Within HISS, a P–P defect pair (PSi–PSi) in beta-silicon nitride (P6₃/m, no. 176) (net spin 0 μB at charge +2 and 1 μB at charge +1) (remark: one charge is never the lowest (negative U); the pair isn't bound at some charges; such values missed their lab check) is found to have an E(q = +2, Req of q = +1) − E(q = +2, Req of q = +2) of 2.34 eV, a Huang–Rhys factor for lattice relaxation after the charge-state change +1 → +2, evaluated in charge state +2 of 33, a ħΩ (charge +2, +2/+1 configuration coordinate) of 68 meV, an E(q = +1, Req of q = +2) − E(q = +1, Req of q = +1) of 1.31 eV, a Huang–Rhys factor for lattice relaxation after the charge-state change +2 → +1, evaluated in charge state +1 of 24 and a ħΩ (charge +1, +2/+1 configuration coordinate) of 50 meV.
Within DD-r2SCAN, a substitutional Cr impurity at the Al site (CrAl) in aluminum arsenide (AlAs) (net spin 3 μB at charge 0 and 4 μB at charge -1) (remark: such values missed their lab check) is found to have an E(q = 0, Req of q = -1) − E(q = 0, Req of q = 0) of 0.19 eV, a Huang–Rhys factor for lattice relaxation after the charge-state change -1 → 0, evaluated in charge state 0 of 11, a ħΩ (charge 0, 0/-1 configuration coordinate) of 16 meV, an E(q = -1, Req of q = 0) − E(q = -1, Req of q = -1) of 0.19 eV, a Huang–Rhys factor for lattice relaxation after the charge-state change 0 → -1, evaluated in charge state -1 of 10 and a ħΩ (charge -1, 0/-1 configuration coordinate) of 16 meV.
A substitutional Pd impurity at the Al site (PdAl) in aluminum nitride (AlN) (net spin 2 μB at charge -1 and 1 μB at charge -2) was studied in DD-r2SCAN (remark: such values missed their lab check), where its E(q = -1, Req of q = -2) − E(q = -1, Req of q = -1) equals 0.68 eV, its Huang–Rhys factor for lattice relaxation after the charge-state change -2 → -1, evaluated in charge state -1 equals 13, its ħΩ (charge -1, -1/-2 configuration coordinate) equals 45 meV, its E(q = -2, Req of q = -1) − E(q = -2, Req of q = -2) equals 0.66 eV, its Huang–Rhys factor for lattice relaxation after the charge-state change -1 → -2, evaluated in charge state -2 equals 13 and its ħΩ (charge -2, -1/-2 configuration coordinate) equals 41 meV.
Vanadium (V, which isn't a vacancy) on C's site in C (Fd-3m) (net spin 0 μB at charge +1 and 1 μB at charge 0) was studied in DD-r2SCAN (remark: such values missed their lab check), where its E(q = +1, Req of q = 0) − E(q = +1, Req of q = +1) equals 0.31 eV, its Huang–Rhys factor for lattice relaxation after the charge-state change 0 → +1, evaluated in charge state +1 equals 6.8, its ħΩ (charge +1, +1/0 configuration coordinate) equals 45 meV, its E(q = 0, Req of q = +1) − E(q = 0, Req of q = 0) equals 0.80 eV, its Huang–Rhys factor for lattice relaxation after the charge-state change +1 → 0, evaluated in charge state 0 equals 24 and its ħΩ (charge 0, +1/0 configuration coordinate) equals 34 meV.
Within r2SCAN, a Sc–Cu defect pair (Sc_Hf–Cuᵢ) in m-hafnium oxide (net spin 1 μB at charge -1 and 0 μB at charge -2) (remark: one charge is never the lowest (negative U); such values missed their lab check) is found to have an E(q = -1, Req of q = -2) − E(q = -1, Req of q = -1) of 0.92 eV, a Huang–Rhys factor for lattice relaxation after the charge-state change -2 → -1, evaluated in charge state -1 of 26, a ħΩ (charge -1, -1/-2 configuration coordinate) of 28 meV, an E(q = -2, Req of q = -1) − E(q = -2, Req of q = -2) of 0.83 eV, a Huang–Rhys factor for lattice relaxation after the charge-state change -1 → -2, evaluated in charge state -2 of 22 and a ħΩ (charge -2, -1/-2 configuration coordinate) of 29 meV.
A substitutional Zn impurity at the Al site (ZnAl) in α-alumina (net spin 2 μB at charge +1 and 1 μB at charge 0) was studied in HISS (remark: such values missed their lab check), where its E(q = +1, Req of q = 0) − E(q = +1, Req of q = +1) equals 1.11 eV and its E(q = 0, Req of q = +1) − E(q = 0, Req of q = 0) equals 1.57 eV.
A substitutional Co impurity at the Ti site (CoTi) in anatase titanium dioxide (I4₁/amd, no. 141) (net spin 1 μB at charge 0 and 2 μB at charge -1, in a metastable form at charge -1) was studied in DD-r2SCAN (remark: the same atoms are lower as another defect; a lower electronic state was found; such values missed their lab check), where its E(q = 0, Req of q = -1) − E(q = 0, Req of q = 0) equals 0.92 eV, its Huang–Rhys factor for lattice relaxation after the charge-state change -1 → 0, evaluated in charge state 0 equals 15, its ħΩ (charge 0, 0/-1 configuration coordinate) equals 53 meV, its E(q = -1, Req of q = 0) − E(q = -1, Req of q = -1) equals 1.04 eV, its Huang–Rhys factor for lattice relaxation after the charge-state change 0 → -1, evaluated in charge state -1 equals 17 and its ħΩ (charge -1, 0/-1 configuration coordinate) equals 53 meV.
Ga on Hf's site next to a vacancy of O in HfZrO4 (Pc) (on the O site with 2 Hf + 1 Zr neighbours at a mean 2.11 Å, net spin 1 μB at charge +2 and 0 μB at charge +1) was studied in HISS (remark: such values missed their lab check), where its E(q = +2, Req of q = +1) − E(q = +2, Req of q = +2) equals 1.48 eV, its Huang–Rhys factor for lattice relaxation after the charge-state change +1 → +2, evaluated in charge state +2 equals 45, its ħΩ (charge +2, +2/+1 configuration coordinate) equals 29 meV, its E(q = +1, Req of q = +2) − E(q = +1, Req of q = +1) equals 1.59 eV, its Huang–Rhys factor for lattice relaxation after the charge-state change +2 → +1, evaluated in charge state +1 equals 45 and its ħΩ (charge +1, +2/+1 configuration coordinate) equals 31 meV.